DFT-r2SCAN run on MnNb2S6, 2D sheet finished: work function = 5.90 eV
DFT-HSE06 run on (0 1 0)-oriented orthorhombic Ca2IrLa surface (space group Pnma), thickness t = 9.6 Å finished: work function = 2.58 eV
DFT-r2SCAN run on orthorhombic ordered Hf1.5Ti1.5Al (space group Pmmm), Sn replacing Al, site fraction 1/8 finished: lattice constant a = 4.216 Å, lattice constant b = 4.215 Å, lattice constant c = 8.333 Å, mean distance from the doped site to its 12 nearest neighbours = 3.007 Å, change in volume per atom = 0.950 %
r²SCAN+SOC run on HT-TiPtGe (space group Pnma), (010) surface, 3.9 Å film (remark: doubtful: it includes the strain energy of another functional's geometry) finished: surface energy = 1.75 J/m2
DFT-r2SCAN run on orthorhombic AlGa4Y (space group Pmma) (remark: doubtful) finished: lattice constant a = 6.146 Å
DFT-r2SCAN run on (11-20)-oriented rhombohedral N4NbZr3 surface (space group R-3m), thickness t = 4.8 Å finished: work function = 3.20 eV
MS-PBEl run on (0 0 1)-oriented monoclinic Br2Pb3S2 surface (space group C2/m), thickness t = 7.6 Å (remark: doubtful: it includes the strain energy of another functional's geometry) finished: surface energy = 0.03 J/m2
PET-OMAD-S (machine-learned potential) run on tetragonal C4Ta3Ti (space group I4/mmm) finished: volume = 10.7 Å³/atom
DFT-PBEsol run on tetragonal Fe6GaGe (space group P4/mmm), Pb replacing Ge, site fraction 1/4 finished: substitution energy = 2.35 eV
r²SCAN+SOC run on HfCu4Al (space group F-43m), neutral Cu-on-Hf antisite, 48-atom cell finished: density of states within about 0.4 eV of the Fermi level = 0.333 states/eV per atom
DFT-HSE06 run on (11-20)-oriented rhombohedral AcCsS2 surface (space group R3m), thickness t = 8.8 Å finished: calculated smallest direct gap = 3.272 eV
r²SCAN+rVV10 run on hexagonal Ge2Ni3Ti (space group P63/mmc), Ta replacing Ti, site fraction 1/6 finished: density of states within about 0.4 eV of the Fermi level = 0.659 states/eV per atom
BEEF-vdW run on (11-20)-oriented hexagonal AlCOY surface (space group P63mc), thickness t = 5.1 Å finished: ionization energy = 3.72 eV
DFT-r2SCAN run on trigonal Al6Cu3Rh (space group P3m1), Sn replacing Al (site 1 of 6), site fraction 1/18 finished: substitution energy = 1.01 eV
HSE03 run on InGaAl3Sb5 (space group Cm), (010) surface, 6.6 Å film finished: ionization energy = 5.11 eV
DD-r²SCANH run on InAl7N8 (space group Pm) finished: calculated widest gap near the Fermi level = 4.831 eV, calculated gap between filled and empty levels = 4.831 eV
HISS run on orthorhombic BaHf2O6Pb (space group Amm2), In replacing Pb, site fraction 1/4 (remark: doubtful) finished: calculated widest gap near the Fermi level = 2.110 eV
DFT-r2SCAN run on monoclinic ordered In0.125Ga0.625Al0.25P (space group Pm), neutral Al on the Ga site (site 1 of 5), 32-atom simulation cell, with respect to the elemental phases finished: defect formation energy = -0.46 eV
SOGGA run on orthorhombic ordered Nb3Al0.5Ga0.5C (space group Amm2) (remark: doubtful: it includes the strain energy of another functional's geometry) finished: energy of formation = -0.53 eV/atom
DFT-r2SCAN run on (1 1 0)-oriented tetragonal AlC2Hf surface (space group P4/mmm), thickness t = 9.0 Å (remark: doubtful) finished: density of states within about 0.2 eV of the Fermi level = 0.542 states/eV per atom
MACE-MPA-0+D3(BJ) (machine-learned potential) run on monoclinic BBiO3 (space group P21/c), Se replacing O (site 1 of 3), site fraction 1/24 finished: substitution energy = 4.20 eV
r²SCAN+rVV10 run on monoclinic ordered PtS1.25Te0.75 (space group Pm), neutral S self-interstitial, 24-atom simulation cell, with respect to the elemental phases finished: defect formation energy = 1.02 eV
SevenNet-0+D3(BJ) (machine-learned potential) run on elpasolite AlH6K2Li finished: shear modulus (Hill average) = 22.70 GPa, Young's modulus (Hill average) = 56.60 GPa, elastic constant C11 = 58.49 GPa, elastic constant C12 = 26.65 GPa, elastic constant C44 = 28.78 GPa, Poisson's ratio (Hill average) = 0.247
rev-vdW-DF2 run on (1 0 0)-oriented tetragonal GeHfTe surface (space group P4/nmm), thickness t = 5.8 Å finished: work function = 4.51 eV
r²SCAN+D3(BJ)-ATM run on tetragonal AlGaSe4Sr (space group P4/nbm) finished: volume = 26.6 Å³/atom
EV93 run on monoclinic O6Ti2U (space group C2/m) (remark: doubtful) finished: calculated band gap = 0.00 eV
DFT (LDA) run on triclinic CdPb3Sn3Te7 (space group P1), neutral Pb on the Te site (site 4 of 7), 28-atom simulation cell, with respect to the elemental phases (remark: doubtful: it includes the strain energy of another functional's geometry) finished: defect formation energy = 1.64 eV
DFT-HSE06 run on (1 1 0)-oriented tetragonal Si6VW2 surface (space group I4/mmm), thickness t = 9.0 Å finished: density of states within about 0.2 eV of the Fermi level = 0.439 states/eV per atom
HLE17 run on orthorhombic Cu2PdSe4 (space group Imma), neutral Cu on the Se site (next to 2 Cu and 2 Pd), 28-site supercell finished: density of states within about 0.4 eV of the Fermi level = 0.655 states/eV per atom
GW (G0W0@r²SCAN) run on (0 1 0)-oriented monoclinic CuInSTe surface (space group Cc), thickness t = 8.2 Å finished: calculated band gap = 1.90 eV
DFT-PBEsol run on (1 1 0)-oriented cubic Cs2F6KRh surface (space group Fm-3m), thickness t = 9.6 Å finished: electron affinity = 2.80 eV
DFT-PBEsol run on (1 0 0)-oriented tetragonal AuPt2 surface (space group I4/mmm), thickness t = 5.6 Å finished: density of states within about 0.2 eV of the Fermi level = 1.603 states/eV per atom